Simulation summary

low-density a-InGaZnO$_{4}$ (ρ = 4.75 g/cm³), O atom (of a hydroxyl; neighbours Zn at 2.12 Å (which has 4 O), Zn at 2.13 Å (4 O), In at 2.21 Å (6 O); H at 0.996 Å; 1.0 Å from the defect) at interstitial H (charge +1; as a hydroxyl; nearest metals Zn at 2.5 Å, In at 2.6 Å, Zn at 2.6 Å, In at 2.8 Å and In at 3.0 Å), 1 eV line broadening, absolute energy scale set by the measured peak of ZnO; LAK with a full core hole on r2SCAN geometries (remark: such values missed their lab check; a learned potential made the glass); O K-edge onset energy (σ = 0.25 Mb): 533.23 eV; center of mass of the O K-edge XAS spectrum between 528 and 548 eV: 539.21 eV; energy position of peak 1 of 2 in the O K-edge X-ray absorption near-edge structure: 537.7 eV; photon energy of O K-edge absorption peak 2 of 2: 540.6 eV
amorphous phase of In-Ga-Zn-O with 2:3:1 cation stoichiometry, O atom (of a hydroxyl; neighbours In at 2.14 Å (which has 5 O), In at 2.37 Å (6 O), In at 2.43 Å (5 O); H at 0.986 Å; 0.99 Å from the defect) at interstitial H (charge +1; as a hydroxyl; nearest metals In at 2.5 Å, In at 2.6 Å, In at 2.8 Å, In at 2.9 Å and Ga at 3.1 Å), 1 eV line broadening, absolute energy scale set by the measured peak of ZnO; r2SCAN with a full core hole (remark: such values missed their lab check; a learned potential made the glass); O K-edge onset energy (σ = 0.25 Mb): 533.20 eV; center of mass of the O K-edge XAS spectrum between 528 and 548 eV: 538.88 eV; energy position of peak 1 of 3 in the O K-edge X-ray absorption near-edge structure: 534.7 eV; photon energy of O K-edge absorption peak 2 of 3: 537.1 eV; energy of the 3rd of 3 absorption maxima at the oxygen K edge: 540.6 eV